DFT results

BaRuP in P4/nmm was studied in r2SCAN+rVV10, where its crystallographic density D_x equals 5.54 g/cm^3, its ΔE vs. competing phases equals -1 meV per atom, its cohesive energy equals 5.12 eV per atom and its DOS at E_F equals 0.59 per eV per atom.